Computed values

Within r²SCAN, a neutral vacant sulfur site (VS) (site 3 of 3) in HgZn₃S₃Te (R3m) (32 atoms per supercell) is found to have a mean outward displacement of first-shell atoms from the defect site of -0.251 Å and a maximum displacement of a host atom from its unrelaxed position of 0.689 Å.
Within PBEsol+DMFT, the (0001) surface of Fe4Co3 (R-3m) (11.3 Å film) is found to have a max. long-lived d moment (PM state) of 2.820 μB and a largest unscreened (instantaneous) d-shell local moment of 2.937 μB.
Within r²SCAN, LaPtAuGa₂ intermetallic (Cmme) is found to have a N(E) within ~0.4 eV of E_F of 0.553 states/eV per atom.
Within HSE06, the (110) facet of Co₅CuGa₄ intermetallic (P4/mmm) (6.0 Å thin film) is found to have a magnetization M of 0.77 μB per atom.